Formula; System; Functional; Remark; Smallest distance between an hydrogen atom and any aluminum atom [Å]; Segregation-induced normal expansion of the grain boundary, relative to the undecorated boundary [Å]
H in the Σ = 5 (210) symmetric tilt boundary of fcc Al, tilt axis [001]; interstitial solute, areal density 5.61 nm⁻²; r²SCAN; the solute changed the boundary's structure; 1.80; 0.25